SnGeSiO6 in P312, -1.5% biaxial strain in the (0001) plane by PBEsol → volume 9.5 Å³ per atom
Y2LiSi2 in P4/mbm by LDA → calculated energy band gap 0.00 eV
V2Nb2CN in P3m1 by PBEsol → calculated energy band gap 0.00 eV
ordered Mg0.75Zn0.25O in P3m1, -0.75% biaxial strain in the (0001) plane by mBEEF → strain energy per atom 0.863 meV atom⁻¹, average in-plane normal stress (+ tensile, − compressive) -1.675 GPa
ordered Cd0.25Hg0.75S0.25Te0.75 in Amm2, +1.6% biaxial strain in the (001) plane by PBEsol → volume 32.2 Å³ per atom
YCu2Si2 in I4/mmm by r2SCAN → volume 15.6 Å³ per atom
Ca2BiSb2 in Immm, -2.4% biaxial strain in the (100) plane by HSE06 → calculated energy band gap 0.00 eV
CoWN2 in P63mc by PBEsol (remark: not the ground state) → volume 10.0 Å³ per atom
VCo2Zn in P4/mmm, +1.5% shear strain between [110] and [001] by r2SCAN → density of states within about 0.2 eV of the Fermi energy 1.056 states/eV per atom, average Fermi velocity 1.813 10⁵ m/s, strain energy per atom 0.722 meV atom⁻¹, shear stress 1.355 GPa
Ca2Co4B4ON in Cmmm by PET-OMat-S (machine-learned potential) → lowest zone-center optical phonon frequency (negative if imaginary) 145.5 1/cm
ordered SrGa0.5Al3.5 in P-4m2 by SevenNet-0 (machine-learned potential) (remark: without LO-TO splitting) → highest phonon wavenumber at q = 0 (without LO–TO splitting) 307 1/cm
Ca4AgZn in P4/mmm by HSE06 → density of states within about 0.2 eV of the Fermi energy 0.727 states/eV per atom
ordered PbSnTe0.5S0.5Se in Pm by PET-OMAD-S (machine-learned potential) → enthalpy of formation -0.43 eV/atom
Rb2SnCd2Te4 in C2/m, on the lattice of Rb2SnZn2Te4 by PET-OMAD-S (machine-learned potential) (remark: without LO-TO splitting) → highest phonon wavenumber at q = 0 (without LO–TO splitting) 169 1/cm
Y6ZnGeN8 in P-42m by GW (G0W0 from HSE06) → calculated energy band gap 1.46 eV
Sr2PdGa3 in P-6m2 by vdW-DF2 → calculated energy band gap 0.00 eV
ScInN2 in R-3m by PBEsol → orientationally averaged effective hole mass (harmonic average) 0.401 m₀, Hill shear modulus 110.2 GPa, E_Hill 278.5 GPa, C11 384.6 GPa, C12 114.2 GPa
BaMg2N2 in P-3m1, at 9 GPa by r2SCAN → lowest zone-center optical phonon frequency (negative if imaginary) 87.69 1/cm, κl,avg (300 K) 10.44 W m⁻¹ K⁻¹, lattice contribution to the thermal conductivity normal to the c axis at room temperature 12.38 W m⁻¹ K⁻¹, c-axis component of the lattice thermal conductivity tensor at room temperature 6.558 W m⁻¹ K⁻¹, orientation-averaged phonon thermal conductivity at room temperature for isotopically pure material 10.69 W m⁻¹ K⁻¹
Y2AuGe in Amm2 by PBEsol → lowest zone-center optical phonon frequency (negative if imaginary) 83.95 1/cm
NbSe2Br2 in C2/m, on the lattice of NbSe2I2 by HSE06+D3 (remark: without LO-TO splitting) → highest phonon wavenumber at q = 0 (without LO–TO splitting) 355 1/cm
ordered BaS0.25Se0.75 in P4/mmm by PBEsol → enthalpy of formation -2.09 eV/atom
Mg2Cu3Si in R-3m by MACE-MPA-0 (machine-learned potential) → volume 14.5 Å³ per atom
ordered AuGaTe1.5Se0.5 in C2, -3.6% biaxial strain in the (001) plane, other dimensions held by LC-ωPBE → calculated Eg^dir 4.790 eV
D019 MoIr3 by HSE06 → lowest zone-center optical phonon frequency (negative if imaginary) 104.4 1/cm